Computed values

According to DFT-PBEsol, a MgS$_2$Zn(001) slab [Pnma, orthorhombic] (film thickness 13.7 Å) has a theoretical min. direct gap of 2.260 eV.